{"compound": "AcCdSbO", "space_group": "P4/nmm", "method": "r2SCAN", "Sb 5s PDOS per atom integrated over occupied states": 1.7, "barycentre of the filled part of the Sb 5s band referenced to the valence band edge E_v [eV]": -9.30, "Sb 5p PDOS per atom integrated over occupied states": 4.2, "barycentre of the filled part of the Sb 5p band referenced to the valence band edge E_v [eV]": -2.33, "O 2p PDOS per atom integrated over occupied states": 4.7, "barycentre of the filled part of the O 2p band referenced to the valence band edge E_v [eV]": -3.83}
{"compound": "MoPd₂Au", "space_group": "R3m", "method": "r2SCAN", "Mo 4d PDOS per atom integrated over occupied states": 5.1, "normalized first moment of the occupied Mo 4d projected density of states about E_F [eV]": -2.75, "Pd 4d PDOS per atom integrated over occupied states": 9.2, "normalized first moment of the occupied Pd 4d projected density of states about E_F [eV]": -3.13, "Au 5d PDOS per atom integrated over occupied states": 9.7, "normalized first moment of the occupied Au 5d projected density of states about E_F [eV]": -4.37}
{"compound": "ZrRhPtIn", "space_group": "I4̄m2", "method": "r2SCAN", "In 5s PDOS per atom integrated over occupied states": 1.1, "normalized first moment of the occupied In 5s projected density of states about E_F [eV]": -6.94, "In 5p PDOS per atom integrated over occupied states": 2.3, "normalized first moment of the occupied In 5p projected density of states about E_F [eV]": -3.74}
{"compound": "Rh₃PtGa", "space_group": "C2/c", "method": "r2SCAN", "Ga 4p PDOS per atom integrated over occupied states": 2.2, "normalized first moment of the occupied Ga 4p projected density of states about E_F [eV]": -4.27}
{"compound": "Zr₂CoRh", "space_group": "Pmn2₁", "method": "r2SCAN", "Zr 4d PDOS per atom integrated over occupied states": 3.0, "normalized first moment of the occupied Zr 4d projected density of states about E_F [eV]": -2.36, "Co 3d PDOS per atom integrated over occupied states": 7.9, "normalized first moment of the occupied Co 3d projected density of states about E_F [eV]": -1.79, "Rh 4d PDOS per atom integrated over occupied states": 8.3, "normalized first moment of the occupied Rh 4d projected density of states about E_F [eV]": -3.12}
{"compound": "ZrNb4Mo", "space_group": "C2/m", "method": "r2SCAN", "Zr 4d PDOS per atom integrated over occupied states": 3.0, "normalized first moment of the occupied Zr 4d projected density of states about E_F [eV]": -1.73, "Nb 4d PDOS per atom integrated over occupied states": 4.2, "normalized first moment of the occupied Nb 4d projected density of states about E_F [eV]": -1.70, "Mo 4d PDOS per atom integrated over occupied states": 5.3, "normalized first moment of the occupied Mo 4d projected density of states about E_F [eV]": -1.75}
{"compound": "K₃Am(PO₄)₂", "space_group": "P2₁/m", "method": "r2SCAN", "K 3p PDOS per atom integrated over occupied states": 6.0, "barycentre of the filled part of the K 3p band referenced to the valence band edge E_v [eV]": -13.11, "Am 6d PDOS per atom integrated over occupied states": 1.1, "barycentre of the filled part of the Am 6d band referenced to the valence band edge E_v [eV]": -4.97, "Am 5f PDOS per atom integrated over occupied states": 6.2, "barycentre of the filled part of the Am 5f band referenced to the valence band edge E_v [eV]": -0.69}
{"compound": "RbAcCr₂O₈", "space_group": "P3̄m1", "method": "r2SCAN", "Ac 5f PDOS per atom integrated over occupied states": 0.4, "barycentre of the filled part of the Ac 5f band referenced to the valence band edge E_v [eV]": -1.76, "O 2p PDOS per atom integrated over occupied states": 4.7, "barycentre of the filled part of the O 2p band referenced to the valence band edge E_v [eV]": -1.70}
{"compound": "Sr₂ScO₃Cl", "space_group": "P4/nmm", "method": "r2SCAN", "Sc 3d PDOS per atom integrated over occupied states": 1.3, "barycentre of the filled part of the Sc 3d band referenced to the valence band edge E_v [eV]": -2.08, "O 2p PDOS per atom integrated over occupied states": 5.2, "barycentre of the filled part of the O 2p band referenced to the valence band edge E_v [eV]": -1.48, "Cl 3p PDOS per atom integrated over occupied states": 5.7, "barycentre of the filled part of the Cl 3p band referenced to the valence band edge E_v [eV]": -2.86}
{"compound": "Ba₂GdCu₅S₆", "space_group": "C2/m", "method": "r2SCAN", "Ba 5p PDOS per atom integrated over occupied states": 6.0, "barycentre of the filled part of the Ba 5p band referenced to the valence band edge E_v [eV]": -13.25, "Gd 5d PDOS per atom integrated over occupied states": 2.0, "Gd 4f PDOS per atom integrated over occupied states": 7.1, "barycentre of the filled part of the Gd 4f band referenced to the valence band edge E_v [eV]": -5.09, "Cu 3d PDOS per atom integrated over occupied states": 9.8}
{"compound": "TiV₆Mo₂", "space_group": "C2/m", "method": "r2SCAN", "Ti 3d PDOS per atom integrated over occupied states": 2.9, "normalized first moment of the occupied Ti 3d projected density of states about E_F [eV]": -1.48, "V 3d PDOS per atom integrated over occupied states": 3.9, "normalized first moment of the occupied V 3d projected density of states about E_F [eV]": -1.44, "Mo 4d PDOS per atom integrated over occupied states": 5.5, "normalized first moment of the occupied Mo 4d projected density of states about E_F [eV]": -2.15}
{"compound": "NaNbF6", "space_group": "R-3", "method": "r2SCAN", "Nb 4d PDOS per atom integrated over occupied states": 2.2, "barycentre of the filled part of the Nb 4d band referenced to the valence band edge E_v [eV]": -2.63, "F 2p PDOS per atom integrated over occupied states": 5.5, "barycentre of the filled part of the F 2p band referenced to the valence band edge E_v [eV]": -1.12}
{"compound": "C₉H₅CrFO₃", "space_group": "P2₁/c", "method": "r2SCAN+rVV10", "Cr 3d PDOS per atom integrated over occupied states": 5.3, "barycentre of the filled part of the Cr 3d band referenced to the valence band edge E_v [eV]": -1.32, "H 1s PDOS per atom integrated over occupied states": 0.7, "barycentre of the filled part of the H 1s band referenced to the valence band edge E_v [eV]": -6.83, "C 2p PDOS per atom integrated over occupied states": 2.6, "barycentre of the filled part of the C 2p band referenced to the valence band edge E_v [eV]": -5.75}
{"compound": "BaNi₂Ga", "space_group": "P6₃/mmc", "method": "r2SCAN", "Ba 5p PDOS per atom integrated over occupied states": 6.0, "normalized first moment of the occupied Ba 5p projected density of states about E_F [eV]": -13.93, "Ni 3d PDOS per atom integrated over occupied states": 9.0, "normalized first moment of the occupied Ni 3d projected density of states about E_F [eV]": -1.74, "Ga 4s PDOS per atom integrated over occupied states": 1.4, "normalized first moment of the occupied Ga 4s projected density of states about E_F [eV]": -6.93}
{"compound": "Ti₄MoGe₃", "space_group": "I4/mcm", "method": "r2SCAN", "Ge 4p PDOS per atom integrated over occupied states": 3.1, "normalized first moment of the occupied Ge 4p projected density of states about E_F [eV]": -3.37}
{"compound": "Ti₆Nb₂Bi", "space_group": "P2₁/m", "method": "r2SCAN", "Bi 6p PDOS per atom integrated over occupied states": 3.7, "normalized first moment of the occupied Bi 6p projected density of states about E_F [eV]": -3.89}